Calculated properties

With RPBE//rev-vdW-DF2, we obtain for SiCl4 on Si-terminated NiSi2(111) with 7.8 preadsorbed CO per nm² (1.15 nm² cell) (remark: the same calculation in rev-vdW-DF2 missed its lab check on clean surfaces; an adsorbed state may be short-lived; the layer has a lower arrangement that the search missed; the layer is metastable) an adsorption energy (negative if bound) of 0.40 eV and a change in adsorption energy from the clean surface (positive if weaker) of 0.17 eV.